| Formula | Case | Functional | Remark | Result |
|---|---|---|---|---|
| the reaction SiH3F* → SiH2F* + H* on Ir(211) | - | harmonic transition-state theory on optB88-vdW//rev-vdW-DF2 | the same calculation in rev-vdW-DF2 missed its lab check on barriers; a pose with a barely broken bond is lower; it probably has a faster way to split; no saddle was found on the path | log10 k_b (s⁻¹ per site, unit coverages) at 300 °C -1.4 |
| S in place of one Ni atom 0.5 Å below the Ni/Si-terminated NiSi(111) surface | axes b < a < c, S relaxes off the site | BEEF-vdW on rescaled rev-vdW-DF2 geometries | the same calculation in rev-vdW-DF2 missed its lab check on pure metals; metastable, as the impurity lies lower away from the site | formation energy of substitutional S from gaseous H2S, yielding H2 gas and ferromagnetic bulk Ni 0.23 eV; segregation energy relative to the equivalent site 4.0 Å below the surface (negative if this site is favored) -2.86 eV |